Computed values

r2SCAN meta-GGA gives lithium yttrium plutonium sulfide (Li₃Y₂PuS₆) (C2/m, no. 12) an average Bader charge of Li of 0.91 e, an average Bader charge of Y of 2.02 e, an average Bader charge of Pu of 1.81 e and an average Bader charge of S of -1.43 e. r2SCAN meta-GGA gives the Mn-Rh-Cu-Sn compound MnRhCuSn (F4̄3m, no. 216) an average Bader charge of Mn of 0.77 e, an average Bader charge of Rh of -1.01 e, an average Bader charge of Cu of -0.13 e and an average Bader charge of Sn of 0.36 e. r2SCAN+rVV10 gives CsGdHgSe3 (Cmcm) an average Bader charge of Cs of 0.81 e, an average Bader charge of Gd of 1.87 e, an average Bader charge of Hg of 0.23 e and an average Bader charge of Se of -0.97 e. r2SCAN meta-GGA predicts that the La-Co-Ga compound LaCo₂Ga₂ (Fmmm, no. 69) has an average Bader charge of La of 1.46 e, an average Bader charge of Co of -0.54 e and an average Bader charge of Ga of -0.19 e. r2SCAN meta-GGA gives YPdAuSn (F-43m) an average Bader charge of Y of 1.75 e, an average Bader charge of Pd of -0.84 e, an average Bader charge of Au of -1.07 e and an average Bader charge of Sn of 0.17 e. r2SCAN meta-GGA predicts that the Cr-Al compound Cr₃Al (Pm3̄n, no. 223) has an average Bader charge of Cr of -0.05 e and an average Bader charge of Al of 0.15 e. r2SCAN meta-GGA predicts that the Rh-Be-Zn compound Rh₅Be₆Zn (Immm, no. 71) has an average Bader charge of Rh of -1.88 e, an average Bader charge of Be of 1.55 e and an average Bader charge of Zn of 0.07 e. r2SCAN meta-GGA predicts that magnesium fluoride (MgF₂) (Pbcn, no. 60) has an average Bader charge of Mg of 1.80 e and an average Bader charge of F of -0.90 e. r2SCAN meta-GGA predicts that Ba4Sr2Pd (C2/m) has an average Bader charge of Ba of 0.41 e, an average Bader charge of Sr of 0.18 e and an average Bader charge of Pd of -2.01 e. r2SCAN+U predicts that manganese oxide (MnO₂) (Pbcn, no. 60) has an average Bader charge of Mn of 2.05 e and an average Bader charge of O of -1.03 e. r2SCAN meta-GGA predicts that Ca3Ag8 (C2/m) has an average Bader charge of Ca of 1.41 e and an average Bader charge of Ag of -0.53 e. r2SCAN meta-GGA gives thallium silver fluoride (Tl₃AgF₆) (C2/m, no. 12) an average Bader charge of Tl of 1.21 e, an average Bader charge of Ag of 0.84 e and an average Bader charge of F of -0.75 e. r2SCAN+rVV10 gives C₁₀H₁₁ClN₃O₄P (P1̄, no. 2) an average Bader charge of C of 0.26 e, an average Bader charge of H of 0.13 e, an average Bader charge of P of 3.80 e, an average Bader charge of O of -1.37 e, an average Bader charge of N of -0.70 e and an average Bader charge of Cl of -0.25 e. r2SCAN+rVV10 gives BiThTe (P4/nmm) an average Bader charge of Bi of -0.61 e, an average Bader charge of Th of 1.80 e and an average Bader charge of Te of -1.18 e. r2SCAN meta-GGA predicts that the Ca-Ag-Au compound Ca₃AgAu₃ (Imm2, no. 44) has an average Bader charge of Ca of 1.42 e, an average Bader charge of Ag of -0.60 e and an average Bader charge of Au of -1.22 e. r2SCAN meta-GGA gives silver vanadium oxide (AgV₃O₈) (P3̄m1, no. 164) an average Bader charge of Ag of 0.82 e, an average Bader charge of V of 2.33 e and an average Bader charge of O of -0.98 e. r2SCAN+rVV10 predicts that La7SbAs5 (Cmcm) has an average Bader charge of La of 1.51 e, an average Bader charge of Sb of -1.77 e and an average Bader charge of As of -1.75 e. r2SCAN meta-GGA predicts that platinum boride (Pt₂B) (P2₁/c, no. 14) has an average Bader charge of Pt of -0.21 e and an average Bader charge of B of 0.42 e. r2SCAN+rVV10 predicts that C10H14Cl4CoN4 (C2/c) has an average Bader charge of Co of 1.16 e, an average Bader charge of C of 0.31 e, an average Bader charge of N of -1.33 e, an average Bader charge of H of 0.27 e and an average Bader charge of Cl of -0.70 e. r2SCAN meta-GGA gives Zr2MnFe (Fm-3m) an average Bader charge of Zr of 1.08 e, an average Bader charge of Mn of -0.92 e and an average Bader charge of Fe of -1.25 e. r2SCAN meta-GGA predicts that the Sr-Mg-Au compound Sr₂MgAu₂ (C2/m, no. 12) has an average Bader charge of Sr of 1.31 e, an average Bader charge of Mg of 1.33 e and an average Bader charge of Au of -1.98 e. r2SCAN meta-GGA gives Sc4RhGa3 (Pmm2) an average Bader charge of Sc of 1.48 e, an average Bader charge of Rh of -1.92 e and an average Bader charge of Ga of -1.33 e. r2SCAN+rVV10 gives Sr₂NBr (P6₃/mmc, no. 194) an average Bader charge of Sr of 1.42 e, an average Bader charge of N of -2.01 e and an average Bader charge of Br of -0.84 e. r2SCAN meta-GGA gives TiPt6Zn5 (C2/m) an average Bader charge of Ti of 1.64 e, an average Bader charge of Pt of -0.79 e and an average Bader charge of Zn of 0.62 e.